First-principles data

SnIn<sub>3</sub>Ba [Cmcm] / r2SCAN / Ba 5d contribution to N(E<sub>F</sub>) in states per eV per Ba atom 0.20 / In 5s contribution to N(E<sub>F</sub>) in states per eV per In atom 0.079 / In 5p contribution to N(E<sub>F</sub>) in states per eV per In atom 0.21 / Sn 5s contribution to N(E<sub>F</sub>) in states per eV per Sn atom 0.051 / Sn 5p contribution to N(E<sub>F</sub>) in states per eV per Sn atom 0.16
K<sub>4</sub>Na<sub>2</sub>Pd(HIO<sub>6</sub>)<sub>2</sub>·8H<sub>2</sub>O [P-1] / r2SCAN / bulk modulus B 36 GPa
PtPd<sub>9</sub>La<sub>3</sub>B<sub>2</sub> [P-3m1] / r2SCAN / volume 18.2 Å^3/atom
MoW<sub>6</sub>Ta<sub>3</sub> [P2<sub>1</sub>/m] / r2SCAN / average Bader volume of Ta 14.4 Å³ / average Bader volume of W 17.6 Å³ / average Bader volume of Mo 15.2 Å³
In<sub>3</sub>AgY<sub>3</sub> [C2/m] / r2SCAN / volume 26.4 Å^3/atom
L12 Pt3Cu [Pm-3m] / r2SCAN / plasma frequency ω<sub>p</sub> 6.56 eV / r.m.s. Fermi speed 5.49 ×10⁵ m/s / ρ<sub>0</sub> × λ 7.06 ×10⁻¹⁶ Ω m²
Zn<sub>3</sub>BaRb<sub>2</sub>F<sub>12</sub> [R-3m] / r2SCAN / average Bader volume of Rb 27.2 Å³ / average Bader volume of Ba 22.2 Å³ / average Bader volume of Zn 7.6 Å³ / average Bader volume of F 14.9 Å³
Au<sub>2</sub>K<sub>3</sub> [Immm] / r2SCAN / interband ε<sub>2</sub> at 0.5 eV 6.7 / interband ε<sub>2</sub> at 0.75 eV 8.2 / interband ε<sub>2</sub> at 1 eV 6.9 / interband ε<sub>2</sub> at 1.25 eV 5.1 / interband ε<sub>2</sub> at 1.5 eV 4.0 / interband ε<sub>2</sub> at 2 eV 4.8